First-principles data

Compound	Space group	Case	Method	Remark	Final-state energy EFS for N₂ dissociation (adjacent fragments, RPBE) [eV]
Sc2Zn3Ge	Pmc21	(011) surface	RPBE	on the first side of (011), next to Ge, Sc and Zn	-2.00
GaGeNb	Fdd2	(110)-oriented surface	RPBE	on (110), next to Ga, Ge and Nb	-0.84
Mg2MnGa3	Cmcm	(110) surface	RPBE	on (110), next to Ga, Mg and Mn	1.04
CPV₂ MAX phase	P6₃/mmc	(10-10)-oriented surface	RPBE	on (10−10), next to C, P and V	0.40
hexagonal MnNiGa	P63/mmc	(11-20) surface	RPBE	on (11−20), next to Mn and Ni	-1.09
CoFe₆Ge	R-3m	(0001)-oriented surface	RPBE	on (0001), next to Fe	0.42
La₃Mn₄Sn₄	Immm	(011)-oriented surface	RPBE	on (011), next to La, Mn and Sn	0.55
In₃MgPd	C2/m	(001)-oriented surface	RPBE	on (001), next to In and Mg	1.75